Calculated properties

Formula & Space group & Case & Method & Result \\
\hline
CoLa$_{3}$Sn & Pm$\bar{3}$m & Cu atom occupying a Co lattice site, 1/8 substitution & DFT-r2SCAN & N(E) within ~0.4 eV of E$_{F}$ 0.660 states/eV per atom \\
Ru2Ni3Al5 & Cmmm & (100) surface, 8.1 Å film & GAM & N(E) within ~0.2 eV of E$_{F}$ 0.695 states/eV per atom \\